Computed values

Task: estimate the HSE06+D3(BJ) result for H_i near the a-HfO2/1L-WS2 interface (0.4 Å into the monolayer WS2 from interface 1, bonded to 1 O at charge +1, bonded to 1 Hf at charge -1) (remark: one site in one model; a metastable level; its depth differs with its charge; this method missed its lab check).
Answer: energy separation from the monolayer WS2 VBM up to the (0/-1) transition level 0.64 eV, ε(0/-1) below the CBM of monolayer WS2 1.43 eV, trap energy E_T − E_V for the 0/-1 transition, with respect to the a-HfO2 valence band 1.89 eV and separation between the amorphous HfO2 conduction-band edge and the 0/-1 trap level, E_C − E_t 3.66 eV